Computed values

Within LDA, a (0001) film of Sc$_{3}$Rh$_{2}$ (thickness of about 11 Å, with substitution of the outermost Sc by Lu) is found to have a D(E) averaged from about 0.2 eV below to about 0.2 eV above E$_{F}$ of 0.716 states/eV per atom. Within LDA, Sc$_{4}$InC$_{2}$S in P-6m2 is found to have a D(E) averaged from about 0.2 eV below to about 0.2 eV above E$_{F}$ of 0.398 states/eV per atom. Within r2SCAN, YTi$_{2}$Al$_{4}$(100) surface in I4/mmm (3.4 Å slab) is found to have a D(E) averaged from about 0.2 eV below to about 0.2 eV above E$_{F}$ of 1.310 states/eV per atom. The (110) surface of MgCe in Pm-3m (16.0 Å film) was studied in PBEsol, where its D(E) averaged from about 0.2 eV below to about 0.2 eV above E$_{F}$ equals 4.117 states/eV per atom, its degree of spin polarisation around E$_{F}$ equals 70.30 % and its largest atomic spin magnetic moment equals 1.041 Bohr magnetons.